DFT results

When a (100)-oriented slab of NiPt<sub>2</sub>W (approximately 10 Å in thickness, {110}-oriented in the parent tetragonal frame, manganese in place of the outermost nickel) is calculated with HSE06, the density of states within about 0.2 eV of the Fermi energy is 0.451 states/eV per atom, the spin polarisation of the electronic states near the Fermi level is -8.42 % and the largest atomic spin magnetic moment is 4.492 Bohr magnetons.

We ran PBEsol on the TaHf<sub>2</sub>Ge<sub>6</sub> (001) surface in C222, no. 21 (13.8 Å thick film) and found that its density of states within about 0.2 eV of the Fermi energy is 0.490 states/eV per atom.

We ran r2SCAN+rVV10 on LiMgPdSn-type SnCoFeTi (remark: doubtful) and found that its density of states within about 0.2 eV of the Fermi energy is 0.875 states/eV per atom, its Fermi-surface average of v<sub>F</sub> is 2.146 10⁵ m/s, its spin polarisation of the electronic states near the Fermi level is -36.45 % and its largest atomic spin magnetic moment is 1.685 Bohr magnetons.

We ran MS-B86bl on a (0001)-oriented slab of Ir<sub>2</sub>Sc<sub>4</sub>Si (around 15 Å in thickness, indices relative to the ordered structure's axes, outermost Sc exchanged for Y) and found that its density of states within about 0.2 eV of the Fermi energy is 0.517 states/eV per atom.